Simulation summary

Cs2Ag2HfSe2S2 (C2) was studied in DD-RSH-CAM+SOC, where its calculated band gap equals 3.7 eV.

Sc3As2S (Immm) (-2% biaxial strain in the (100) plane) was studied in MS0 (remark: doubtful: the average over energy may be far from the value at the Fermi level itself, and can even change the other way), where its average DOS within approximately ±0.2 eV of the Fermi level equals 0.274 states/eV per atom.

Within HSE06 hybrid DFT, MoCo (P4/mmm) ((001) in-plane biaxial strain of +2%) (remark: without LO-TO splitting) is found to have a highest phonon wavenumber at q = 0 (without LO–TO splitting) of 240 cm-1.

Ru2ZrN (Cmmm) was studied in HSE06 hybrid DFT, where its calculated band gap equals 0.0 eV.